Computed values

Formula, Space group, System, Method, Result
(010) Ba₂NiB₂O₆ surface, C2/m, t_film = 7.9 Å, r²SCAN, mean distance to the nearest neighbour 1.648 Å; distance between the film's outermost nuclei 7.673 Å; shortest distance between two atoms 1.343 Å
(110) Mg₂YAg surface, F-43m, t_film = 7.4 Å, r²SCAN, mean distance to the nearest neighbour 2.930 Å; distance between the film's outermost nuclei 6.055 Å; shortest distance between two atoms 2.875 Å
(10-11) Co surface, P6/mmm, t_film = 9.8 Å, GGA-PBEsol, mean distance to the nearest neighbour 2.310 Å; distance between the film's outermost nuclei 8.111 Å; shortest distance between two atoms 2.265 Å
(10-10) Li₄BaBi₂ surface, R-3m, t_film = 7.0 Å, r²SCAN, mean distance to the nearest neighbour 2.814 Å; shortest distance between two atoms 2.574 Å
(001) Co₂Pd₃Ni₄ surface, C2/m, t_film = 16.5 Å, GGA-PBEsol, mean distance to the nearest neighbour 2.447 Å; distance between the film's outermost nuclei 14.96 Å; shortest distance between two atoms 2.337 Å
TaRu, Cmmm, "(100) surface, 12.2 Å film", r²SCAN, mean distance to the nearest neighbour 2.641 Å; distance between the film's outermost nuclei 11.92 Å; shortest distance between two atoms 2.562 Å
(010) Al₂O₃ surface, P2₁/c, t_film = 12.0 Å, HSE, mean distance to the nearest neighbour 1.762 Å; distance between the film's outermost nuclei 10.82 Å; shortest distance between two atoms 1.672 Å
(001) HfMn₄P₂ surface, P4₂/mnm, t_film = 9.0 Å, GGA-PBEsol, mean distance to the nearest neighbour 2.254 Å; distance between the film's outermost nuclei 7.446 Å; shortest distance between two atoms 2.062 Å
(100) CdHg₂Zn₂Se₅ surface, Imm2, t_film = 8.3 Å, HSE, mean distance to the nearest neighbour 2.509 Å; distance between the film's outermost nuclei 7.079 Å; shortest distance between two atoms 2.422 Å
(11-20) CoPt₂Ni₂Si₄ surface, P3m1, t_film = 7.8 Å, r²SCAN, mean distance to the nearest neighbour 2.277 Å; distance between the film's outermost nuclei 6.326 Å; shortest distance between two atoms 2.202 Å
(001) Ag₂In surface, Cmcm, t_film = 9.6 Å, r²SCAN, mean distance to the nearest neighbour 2.927 Å; distance between the film's outermost nuclei 7.651 Å; shortest distance between two atoms 2.910 Å
(110) V₉Mo surface, C2/m, t_film = 8.0 Å, r²SCAN, mean distance to the nearest neighbour 2.452 Å; distance between the film's outermost nuclei 6.830 Å; shortest distance between two atoms 2.353 Å